Calculated properties

a shorted capacitor of polar (Pca21) Hf0.5Zr0.5O2 (001) between ZrN(001) electrodes, 8 cation planes thick, ordered alloy, rock-salt ZrN strained to fit the film, abrupt single-domain model, polarization counted from cubic fluorite by TASK on r²SCAN+rVV10 geometries (remark: the same calculation in r2SCAN+rVV10 missed its lab check; includes any change in the interface's bonding) → change in electron barrier height on polarisation reversal (pointing away from the electrode minus towards it) 0.01 eV
wurtzite Al₀.₆₇Sc₀.₃₃N(0001) film sandwiched between two W(110) electrodes under short-circuit boundary conditions, 10 cation planes thick, ordered alloy with zigzag chains of the rarer cation, bcc W strained to fit the film, abrupt single-domain model by PBEsol on r²SCAN+rVV10 geometries (remark: the same calculation in r2SCAN+rVV10 missed its lab check; includes any change in the interface's bonding) → change in electron barrier height on polarisation reversal (pointing away from the electrode minus towards it) -0.47 eV
FE HfO₂(111) (Pca2_1) between (111)-oriented nickel plates with no voltage across them, 6 cation planes thick, fcc Ni strained to fit the film, abrupt single-domain model, polarization counted from cubic fluorite by RPBE on r²SCAN+rVV10 geometries (remark: the same calculation in r2SCAN+rVV10 missed its lab check; includes any change in the interface's bonding) → change in electron barrier height on polarisation reversal (pointing away from the electrode minus towards it) -0.04 eV
zero-bias MIM junction of FE ZrO₂(001) (Pca2_1) with W(110) on both sides, 8 cation planes thick, bcc W strained to fit the film, abrupt single-domain model, polarization counted from cubic fluorite, with 1 O removed for each outermost cation at its top interface, at the top electrode by PBEsol on r²SCAN+rVV10 geometries (remark: the same calculation in r2SCAN+rVV10 missed its lab check; includes any change in the interface's bonding) → change in electron barrier height on polarisation reversal (pointing away from the electrode minus towards it) 0.66 eV
a shorted capacitor of wurtzite Al0.86Sc0.14N (0001) between Rh(111) electrodes, 8 cation planes thick, ordered alloy with zigzag chains of the rarer cation, fcc Rh strained to fit the film, abrupt single-domain model by LDA on r²SCAN+rVV10 geometries (remark: the same calculation in r2SCAN+rVV10 missed its lab check; includes any change in the interface's bonding) → change in electron barrier height on polarisation reversal (pointing away from the electrode minus towards it) -0.09 eV
a shorted capacitor of polar (Pca21) HfO2 (111) between Ru(0001) electrodes, 6 cation planes thick, hcp Ru strained to fit the film, abrupt single-domain model, polarization counted from cubic fluorite, with 1/2 H added for each outermost cation at its top interface, at the top electrode by r²SCAN+rVV10 (remark: this method missed its lab check; includes any change in the interface's bonding) → change in electron barrier height on polarisation reversal (pointing away from the electrode minus towards it) 0.05 eV, effective screening length 0.006 angstrom
polar o-Hf₀.₅Zr₀.₅O₂(001) (space group Pca2_1) between TaN(001) electrodes in short circuit, 8 cation planes thick, ordered alloy, rock-salt TaN strained to fit the film, abrupt single-domain model, polarization counted from cubic fluorite by LDA on r²SCAN+rVV10 geometries (remark: the same calculation in r2SCAN+rVV10 missed its lab check; the electrode is strained by up to 6.9%; includes any change in the interface's bonding) → change in electron barrier height on polarisation reversal (pointing away from the electrode minus towards it) 0.44 eV
short-circuited TiN(111)/Hf₀.₅Zr₀.₅O₂(001)/TiN(111) capacitor with a polar Pca2_1 film and Ti-terminated electrodes, 8 cation planes thick, ordered alloy, rock-salt TiN strained to fit the film, abrupt single-domain model, polarization counted from cubic fluorite, with Mo in place of the metal of the electrode's first plane at its top interface, at the top electrode by spin-polarized r²SCAN+rVV10 on geometries relaxed without spin (remark: the same calculation in r2SCAN+rVV10 missed its lab check; includes any change in the interface's bonding) → change in electron barrier height on polarisation reversal (pointing away from the electrode minus towards it) -0.60 eV
short-circuited VN(111)/HfO₂(001)/VN(111) capacitor with a polar Pca2_1 film and V-terminated electrodes, 8 cation planes thick, rock-salt VN strained to fit the film, abrupt single-domain model, polarization counted from cubic fluorite by PBEsol on r²SCAN+rVV10 geometries (remark: the same calculation in r2SCAN+rVV10 missed its lab check; includes any change in the interface's bonding) → change in electron barrier height on polarisation reversal (pointing away from the electrode minus towards it) -0.50 eV
zero-bias MIM junction of FE Hf₀.₅Zr₀.₅O₂(001) (Pca2_1) with Au(111) on both sides, 8 cation planes thick, ordered alloy, fcc Au strained to fit the film, abrupt single-domain model, polarization counted from cubic fluorite by RPBE on r²SCAN+rVV10 geometries (remark: the same calculation in r2SCAN+rVV10 missed its lab check; an electrode reconstructed; includes any change in the interface's bonding) → change in electron barrier height on polarisation reversal (pointing away from the electrode minus towards it) -0.10 eV
a shorted capacitor of wurtzite Al0.67Sc0.33N (0001) on Pt(111) and under Pd(111), 8 cation planes thick, ordered alloy with zigzag chains of the rarer cation, fcc Pt and fcc Pd strained to fit the film, abrupt single-domain model, at the top electrode by PBEsol with a finer k-mesh on r²SCAN+rVV10 geometries (remark: the same calculation in r2SCAN+rVV10 missed its lab check; includes any change in the interface's bonding) → change in electron barrier height on polarisation reversal (pointing away from the electrode minus towards it) 0.23 eV
a shorted capacitor of wurtzite Al0.67Sc0.33N (0001) between Mo(110) electrodes, 8 cation planes thick, ordered alloy with zigzag chains of the rarer cation, bcc Mo strained to fit the film, abrupt single-domain model, with 1 N removed and 1 O added for each outermost cation at its top interface, at the bottom electrode by LDA on r²SCAN+rVV10 geometries (remark: the same calculation in r2SCAN+rVV10 missed its lab check; includes any change in the interface's bonding) → change in electron barrier height on polarisation reversal (pointing away from the electrode minus towards it) -0.54 eV